DFT results

Calculations on the reaction Mo(C6H6)2 → C12H11Mo* + H* (by C-H scission, on the surface's metal atoms) at a full inhibitor layer of butanethiol (bound by BuSH → C4H9S* + ½ H2; 5.6 per nm²), less one molecule per cell, on clean (100)-oriented TiN surface (slab cell with a surface area of 1.78 nm²) with r2SCAN+rVV10 (remark: not checked against measurements; a spectator ligand has slipped on or left its metal; a structure isn't fully relaxed; other bonds change too; the inhibitors move aside, over an unknown barrier; the reference layer relaxed to a lower form) yield an energy of the adsorbed products relative to the separated reactants of 2.88 eV.
Calculations on the gas-phase reaction Si(OMe)3(OSiMe3) → Si(OMe)3 + OSiMe3 with a collision-limit estimate on r2SCAN-D4//PBE0-D3(BJ) (remark: not checked against measurements) yield a log10 k∞ (s⁻¹), upper bound, 200 °C of -42.3, a log10 k∞ (s⁻¹), upper bound, 300 °C of -31.4 and a log10 k∞ (s⁻¹), upper bound, 400 °C of -23.7.